Computed values

r²SCAN-D4//ωB97X-D3(BJ) predicts that the gas-phase dissociative electron attachment e⁻ + FeCpH(CO)2 → FeCp(CO)2 + H⁻ (remark: not checked against measurements) has a thermochemical reaction threshold ΔE(0 K) of 2.01 eV.

ωB97M-V//ωB97X-D3(BJ) predicts that e + TiF₂ → F + TiF+ + 2e (dissociative ionization, gas phase) (remark: not checked against measurements) has a thermochemical reaction threshold ΔE(0 K) of 13.21 eV.

ωB97M-V//ωB97X-D3(BJ) predicts that the gas-phase dissociative electron attachment e⁻ + AlCl2(NCO) → AlCl(NCO)⁻ + Cl (remark: not checked against measurements) has a thermochemical reaction threshold ΔE(0 K) of 2.66 eV.

PBE0-D3(BJ)//ωB97X-D3(BJ) predicts that the gas-phase dissociative electron attachment e⁻ + GaBr3(PMe3) → GaBr3⁻ + PMe3 (remark: not checked against measurements) has a thermochemical reaction threshold ΔE(0 K) of -0.42 eV.

CCSD(T)//ωB97X-D3(BJ) predicts that electron-impact polar dissociation of Co(CO) gas to Co⁻ + CO⁺ (remark: not checked against measurements) has a thermochemical reaction threshold ΔE(0 K) of 14.26 eV.

PBE0-D3(BJ)//ωB97X-D3(BJ) predicts that the gas-phase dissociative ionization e⁻ + AlMe2(NMe2) → AlMe(NMe2) + CH3⁺ + 2 e⁻ (remark: not checked against measurements) has a thermochemical reaction threshold ΔE(0 K) of 13.41 eV.

r²SCAN-D4//ωB97X-D3(BJ) gives the gas-phase electron-impact dissociative ionization CuClBr + e⁻ → Cl⁺ + CuBr + 2e⁻ (remark: not checked against measurements; the double hybrid and the other functionals disagree) a thermochemical reaction threshold ΔE(0 K) of 16.25 eV.

CCSD(T)//ωB97X-D3(BJ) predicts that the gas-phase dissociative ionization e⁻ + YMe2 → YMe + CH3⁺ + 2 e⁻ (remark: not checked against measurements) has a thermochemical reaction threshold ΔE(0 K) of 12.05 eV.

r²SCAN-D4//ωB97X-D3(BJ) gives the fragmentation of gaseous CoF₂(NH₂) into CoF₂ and NH₂⁻ upon electron capture (remark: not checked against measurements) a thermochemical reaction threshold ΔE(0 K) of 1.62 eV.

ωB97M-V//ωB97X-D3(BJ) gives the gas-phase ion-pair formation e⁻ + BH2(NMe2) → BH2⁺ + NMe2⁻ + e⁻ (remark: not checked against measurements) a thermochemical reaction threshold ΔE(0 K) of 13.39 eV.

r²SCAN-D4//ωB97X-D3(BJ) gives the reaction InCl₂(AsH₃)(g) + e⁻ → InCl₂⁺(g) + AsH₃(g) + 2e⁻ (remark: not checked against measurements) a thermochemical reaction threshold ΔE(0 K) of 8.61 eV.

CCSD(T)//ωB97X-D3(BJ) predicts that the gas-phase dissociative electron attachment e⁻ + SiCl3(OH) → SiCl3⁻ + OH (remark: not checked against measurements) has a thermochemical reaction threshold ΔE(0 K) of 2.67 eV.

ωB97M-V//ωB97X-D3(BJ) gives the gas-phase dissociative ionization e⁻ + AlCl2(StBu) → AlCl2⁺ + StBu + 2 e⁻ (remark: not checked against measurements) a thermochemical reaction threshold ΔE(0 K) of 11.63 eV.

r²SCAN-D4//ωB97X-D3(BJ) gives e + CHBr₂ → Br + CHBr+ + 2e (dissociative ionization, gas phase) (remark: not checked against measurements) a thermochemical reaction threshold ΔE(0 K) of 12.09 eV.

r²SCAN-D4//ωB97X-D3(BJ) predicts that the gas-phase dissociative ionization e⁻ + SnMe(NMe2)3 → SnMe(NMe2)2⁺ + NMe2 + 2 e⁻ (remark: not checked against measurements) has a thermochemical reaction threshold ΔE(0 K) of 8.30 eV.

r²SCAN-D4//ωB97X-D3(BJ) predicts that the NH₂⁺ + SnCl(NH₂)₂ + 2e⁻ fragmentation channel of gas-phase SnCl(NH₂)₃ under electron impact (remark: not checked against measurements) has a thermochemical reaction threshold ΔE(0 K) of 13.85 eV.

B2GP-PLYP-D3(BJ)//ωB97X-D3(BJ) predicts that the gas-phase dissociative ionization e⁻ + IrBr(CO)2 → IrBr(CO)⁺ + CO + 2 e⁻ (remark: not checked against measurements) has a thermochemical reaction threshold ΔE(0 K) of 11.80 eV.

CCSD(T)//ωB97X-D3(BJ) gives the Pt(OH)₂⁻ + O dissociation channel of electron attachment to an isolated PtO(OH)₂ molecule (remark: not checked against measurements; some of this molecule's thresholds have a large triples correction) a thermochemical reaction threshold ΔE(0 K) of 0.62 eV.

B2GP-PLYP-D3(BJ)//ωB97X-D3(BJ) predicts that the reaction Sb(SH)₂(g) + e⁻ → Sb(SH)⁺(g) + SH(g) + 2e⁻ (remark: not checked against measurements) has a thermochemical reaction threshold ΔE(0 K) of 10.24 eV.

CCSD(T)//ωB97X-D3(BJ) predicts that the gas-phase dissociative ionization e⁻ + SiH3(NHMe) → SiH2(NHMe) + H⁺ + 2 e⁻ (remark: not checked against measurements) has a thermochemical reaction threshold ΔE(0 K) of 17.43 eV.

ωB97M-V//ωB97X-D3(BJ) predicts that the gas-phase dissociative ionization e⁻ + nBu → C2H5 + C2H4⁺ + 2 e⁻ (parent molecule: butyl radical) (remark: not checked against measurements) has a thermochemical reaction threshold ΔE(0 K) of 11.17 eV.

PBE0-D3(BJ)//ωB97X-D3(BJ) gives the electron-induced heterolytic cleavage TaCl₂ → TaCl⁺ + Cl⁻ in the gas phase (remark: not checked against measurements; a ground state's spin is unsure) a thermochemical reaction threshold ΔE(0 K) of 9.02 eV.

ωB97M-V//ωB97X-D3(BJ) predicts that the polar dissociation of an isolated Co(SiH₃)(CO)₄ molecule to Co(SiH₃)(CO)₃⁻ and CO⁺ by electron impact (remark: not checked against measurements; the double hybrid and the other functionals disagree) has a thermochemical reaction threshold ΔE(0 K) of 13.54 eV.

B2GP-PLYP-D3(BJ)//ωB97X-D3(BJ) predicts that the gas-phase dissociative electron attachment e⁻ + BH(NMe2)2 → BH(NMe2)⁻ + NMe2 (remark: not checked against measurements) has a thermochemical reaction threshold ΔE(0 K) of 4.97 eV.